| Formula | Symmetry | Case | Theory | Minimum optical phonon frequency ω_min at the Γ point (imaginary modes negative) [1/cm] |
|---|---|---|---|---|
| Pt6ZnSn | P4/mmm | - | PBE | 49.60 |
| LaTaO4 | P2/c | -1% uniaxial strain along [001] | PBEsol | 102.5 |
| InBN2 | R3m | at 8 GPa | PBE | 164.3 |
| Ag₂ZrBaSb₄ | P4mm, tetragonal | - | PET-OMAD-S (machine-learned potential) | 45.64 |
| NbSiAs | P4/nmm | - | PET-OMAD-S (machine-learned potential) | 115.9 |
| Y2ScGaN4 | R-3m | - | MACE-MPA-0 (machine-learned potential) | 81.89 |
| β-CuCl | - | - | PET-OMAD-S (machine-learned potential) | 29.62 |
| ScBiO₃ | I4/mcm, tetragonal | - | PBE | -205.9 |
| zinc blende InP | - | +3.6% [110]/[001] shear strain | PBEsol | 295.2 |
| GaAl₂In₂P₅ | C2, monoclinic | - | PET-OMat-S (machine-learned potential) | 86.49 |
| SnPbSSe | Pmm2, orthorhombic | +1.5% [010]/[100] shear strain | PBE | 26.39 |
| W5N6 | P63/mcm | - | MACE-MPA-0 (machine-learned potential) | -57.12 |